First-principles data

The (221) facet of cubic CrAl3 in No. 221 was studied in DFT (r2SCAN), where its work function Φ equals 4.3 eV.
Within DFT (r2SCAN), the (010) facet of triclinic V5C2 in No. 2 is found to have a work function Φ of 3.5 eV.
Within DFT (r2SCAN), the (110) facet of tetragonal PrPd4Sb2 in No. 136 is found to have a work function Φ of 4.5 eV.
The (10-10) facet of trigonal Ti2Re in No. 164 was studied in DFT (r2SCAN), where its work function Φ equals 3.3 eV.
Within DFT (r2SCAN), the (041) facet of orthorhombic Ta7W5 in No. 65 is found to have a work function Φ of 4.5 eV.
Within DFT (r2SCAN), the (111) facet of cubic Pd6Cd2H in No. 225 is found to have a work function Φ of 4.9 eV.
Within DFT (r2SCAN), the (111) facet of orthorhombic La2SiP in No. 63 is found to have a work function Φ of 3.0 eV.
Within DFT (r2SCAN), the (001) facet of monoclinic Mg2PtSi2 in No. 12 is found to have a work function Φ of 4.4 eV.